{"formula": "Ac2MnPdO6", "sg": "P21/c", "xc": "r2SCAN+U", "V/N [Å³/atom]": 13}
{"formula": "CNBr", "sg": "Pmmn", "xc": "r2SCAN+rVV10", "net magnetization [μ_B/atom]": 0.0}
{"formula": "Ni5PtZn2", "sg": "I4/mmm", "xc": "r2SCAN", "net magnetization [μ_B/atom]": 0.4}
{"formula": "KSeH", "sg": "P21/m", "xc": "r2SCAN+rVV10", "theoretical density [g/cm^3]": 2.65, "energy relative to the most stable decomposition products [meV/atom]": -72, "E_coh per atom [eV/atom]": 2.81}
{"formula": "FeTiRuO6", "sg": "P21", "xc": "r2SCAN+U", "largest atom-resolved magnetic moment [μB]": 3.93, "magnetic polarization J [T]": 0.00}
{"formula": "BaNi(CO3)2", "sg": "R-3c", "xc": "r2SCAN", "theoretical density [g/cm^3]": 4.30, "E_coh per atom [eV/atom]": 5.79}
{"formula": "CuGaSe2", "sg": "Pmc21", "xc": "HSE06", "calculated band gap [eV]": 1.1, "measured": "CuGaSe2 (I-42d): band gap 1.6 eV"}
{"formula": "MgFeNi6C", "sg": "F-43m", "xc": "r2SCAN", "enthalpy of formation [eV/atom]": -0.1}
{"formula": "BiI3-type FeCl3", "case": "species: Cl2", "xc": "r2SCAN", "Cl2 release energy [eV per molecule]": 1.90, "first-step weight loss due to Cl2 release [%]": 7.3}
{"formula": "Cs2NaMnF6", "sg": "I4/mmm", "xc": "r2SCAN+U", "remark": "the magnetic order is undecided", "largest atom-resolved magnetic moment [μB]": 3.32, "magnetic polarization J [T]": 0.28, "energy gain of the FM state over the most stable alternative spin configuration [meV per magnetic atom]": 0.0}
{"formula": "NaAuS2", "sg": "C2/m", "xc": "HSE06", "calculated smallest valence-to-conduction band separation at the same k-point [eV]": 2.10, "theoretical density [g/cm^3]": 5.08, "energy relative to the most stable decomposition products [meV/atom]": 29}
{"formula": "Rb2LiLaBr6", "sg": "Fm-3m", "xc": "r2SCAN+rVV10", "theoretical density [g/cm^3]": 3.85, "energy relative to the most stable decomposition products [meV/atom]": 66, "E_coh per atom [eV/atom]": 3.68, "measured": "Rb2LiLaBr6 (elpasolite, Fm-3m): density 3.9 g/cm³ (single crystal, Ce-doped)"}